Simulation summary

When tetragonal ZrHfSiGeO₈ [I4̄m2] is calculated with PBE+rVV10L, the direction-averaged hole mass mh (harmonic mean) is 2.598 m_e.
We ran PBE+D4 on antifluorite Li₂S [Fm3̄m] and found that its direction-averaged hole mass mh (harmonic mean) is 0.716 m_e, its G_VRH is 35.24 GPa, its E_Hill is 83.32 GPa, its c11 is 89.10 GPa and its c12 is 20.98 GPa.
When MgCdZnS3 [P3m1] is calculated with PW91 (remark: doubtful), the direction-averaged hole mass mh (harmonic mean) is 0.665 m_e.
When orthorhombic Na₂O [Pnma] is calculated with DFT (LDA) (remark: doubtful), the direction-averaged hole mass mh (harmonic mean) is 0.963 m_e.